Simulation summary

At the DFT-r2SCAN level, CoTiAs (Pnma) shows a density of states N(E) averaged over approximately E_F ± 0.4 eV of 0.506 states/eV per atom.

According to optB88-vdW, neutral interstitial O in BiSr8Sb5 (I-4) (supercell of 28 atoms) has a density of states N(E) averaged over approximately E_F ± 0.4 eV of 0.564 states/eV per atom.

According to r2SCAN+SOC, NbSi4C5 (I-4m2) has a density of states N(E) averaged over approximately E_F ± 0.4 eV of 0.289 states/eV per atom.

At the DFT-r2SCAN level, neutral interstitial O in Al8Fe4La (I4/mmm) (supercell of 26 atoms) shows a density of states N(E) averaged over approximately E_F ± 0.4 eV of 0.459 states/eV per atom, a spin polarization ratio near the Fermi energy of -37.20 %, a net magnetic moment of the simulation cell (spin only) of 15.15 Bohr magnetons and a max. atomic spin moment m_s of 2.336 Bohr magnetons.

According to DFT-PBEsol, IrTa3Zr2 (P63/mmc) has a density of states N(E) averaged over approximately E_F ± 0.4 eV of 0.758 states/eV per atom.

At the DFT-r2SCAN level, Al4NiCo2Ru (P4/mmm) shows a density of states N(E) averaged over approximately E_F ± 0.4 eV of 0.403 states/eV per atom.

According to DFT-HSE06, CoUBa2S6 (Fm-3m) has a density of states N(E) averaged over approximately E_F ± 0.4 eV of 0.009 states/eV per atom and a max. atomic spin moment m_s of 1.064 Bohr magnetons.

According to rev-vdW-DF2, Ta-site Zn (6-fold site) in epsilon-tantalum mononitride (P-62m) (1 out of 18) has a density of states N(E) averaged over approximately E_F ± 0.4 eV of 0.159 states/eV per atom.

At the DFT-r2SCAN level, a neutral Ga-on-Y antisite (8-fold site) in Ga3Y10As3 (P-62m) (supercell of 32 atoms) shows a density of states N(E) averaged over approximately E_F ± 0.4 eV of 0.587 states/eV per atom.

At the HSE12s level, Zr2N (P-3m1) shows a density of states N(E) averaged over approximately E_F ± 0.4 eV of 0.628 states/eV per atom.

According to DFT-PBEsol, neutral interstitial Li in ZrBaP2 (R-3m) (supercell of 28 atoms) (remark: doubtful: the average over energy may be far from the value at the Fermi level itself, and can even change the other way) has a density of states N(E) averaged over approximately E_F ± 0.4 eV of 0.219 states/eV per atom.

At the DFT-PBEsol level, Co-site Ni (6-fold site) in Co5Y (P6/mmm) (x_Ni = 6.67%) shows a density of states N(E) averaged over approximately E_F ± 0.4 eV of 1.428 states/eV per atom, a spin polarization ratio near the Fermi energy of -65.52 %, a net magnetic moment of the simulation cell (spin only) of 19.52 Bohr magnetons and a max. atomic spin moment m_s of 1.485 Bohr magnetons.

At the DFT-PBEsol level, a neutral missing Ag atom (next to 11 Ag and 1 Rh) in Ag8Rh (I4/mmm) (supercell of 27 atoms) shows a density of states N(E) averaged over approximately E_F ± 0.4 eV of 0.499 states/eV per atom.

According to DFT-HSE06, a neutral missing Ga atom (site 2 of 3) in Ga3Sr4Ge (Pmm2) (supercell of 32 atoms) has a density of states N(E) averaged over approximately E_F ± 0.4 eV of 0.538 states/eV per atom.

According to DFT-PBEsol, a neutral Si-on-Mo antisite in Ta3MoSi2C6 (P3m1) (48-atom cell) has a density of states N(E) averaged over approximately E_F ± 0.4 eV of 0.357 states/eV per atom.

According to DFT-r2SCAN, Pt-site Ni (6-fold site) in Pt3Se4 (I41/amd) (1 out of 12) has a density of states N(E) averaged over approximately E_F ± 0.4 eV of 0.351 states/eV per atom.

According to DFT-PBEsol, a neutral Hf-on-Ti antisite in Hf2TiCr2N5 (R-3m) (supercell of 40 atoms) has a density of states N(E) averaged over approximately E_F ± 0.4 eV of 0.422 states/eV per atom, a spin polarization ratio near the Fermi energy of 17.00 %, a net magnetic moment of the simulation cell (spin only) of 19.2 Bohr magnetons and a max. atomic spin moment m_s of 2.117 Bohr magnetons.

According to DFT-r2SCAN, Te-site N (site 2 of 2) in scandium monotelluride (P63/mmc) (1 out of 16) has a density of states N(E) averaged over approximately E_F ± 0.4 eV of 0.626 states/eV per atom.

At the DFT-r2SCAN level, La3B2N4 (Immm) shows a density of states N(E) averaged over approximately E_F ± 0.4 eV of 0.134 states/eV per atom.

According to DFT-HSE06, Hf3Rh2Al3 (P-62m) has a density of states N(E) averaged over approximately E_F ± 0.4 eV of 0.377 states/eV per atom.

According to DFT-PBEsol, Ni-site Ag in NiPt7 (Fm-3m) (1 out of 4) has a density of states N(E) averaged over approximately E_F ± 0.4 eV of 1.392 states/eV per atom, a spin polarization ratio near the Fermi energy of -19.56 %, a net magnetic moment of the simulation cell (spin only) of 5.74 Bohr magnetons and a max. atomic spin moment m_s of 0.924 Bohr magnetons.

At the GAM level, Cd3Zr (Pm-3m) shows a density of states N(E) averaged over approximately E_F ± 0.4 eV of 0.736 states/eV per atom.

According to r2SCAN-L, ordered Ta0.5Nb0.5C (P4/nmm) has a density of states N(E) averaged over approximately E_F ± 0.4 eV of 0.343 states/eV per atom.

At the SCAN level, Pt3Hf2 (Fmmm) shows a density of states N(E) averaged over approximately E_F ± 0.4 eV of 0.430 states/eV per atom.

According to WC, Ni-site Pt (next to 8 Ni and 4 Si) in Ni6VSi (P4/mmm) (x_Pt = 8.33%) (remark: doubtful: the average over energy may be far from the value at the Fermi level itself, and can even change the other way) has a density of states N(E) averaged over approximately E_F ± 0.4 eV of 0.854 states/eV per atom.

According to DFT-PBEsol, Ir2Co3Y (P6/mmm) has a density of states N(E) averaged over approximately E_F ± 0.4 eV of 1.555 states/eV per atom, a spin polarization ratio near the Fermi energy of -42.06 % and a max. atomic spin moment m_s of 1.377 Bohr magnetons.

At the DFT-PBEsol level, SrSi6 (Cmcm) shows a density of states N(E) averaged over approximately E_F ± 0.4 eV of 0.282 states/eV per atom.

At the vdW-DF-cx level, IrZrAs (Imm2) shows a density of states N(E) averaged over approximately E_F ± 0.4 eV of 0.427 states/eV per atom.

At the DFT-r2SCAN level, SrLaAs2O8 (I-4) shows a density of states N(E) averaged over approximately E_F ± 0.4 eV of 0.759 states/eV per atom.

At the DFT-r2SCAN level, Si-site Ge (site 1 of 2) in TaSiC2 (Cm) (1 out of 12) shows a density of states N(E) averaged over approximately E_F ± 0.4 eV of 0.305 states/eV per atom.

According to PBEsol+SOC, YLaP2 (R-3m) has a density of states N(E) averaged over approximately E_F ± 0.4 eV of 0.158 states/eV per atom.

According to DFT (LDA), Ga-site Al in GaTi3C (R-3m) (1 out of 7) has a density of states N(E) averaged over approximately E_F ± 0.4 eV of 0.691 states/eV per atom.